DFT results

Task: estimate the hybrid DFT (HSE06) result for a H interstitial defect paired with a substitutional P impurity at the Se site (H_i–P_Se) in 2H-tungsten diselenide (2H polytype, at the measured lattice, charge 0, C3v symmetry, local vibrational mode: the 3rd highest of 4).
Answer: vibrational frequency in the harmonic approximation 416 cm-1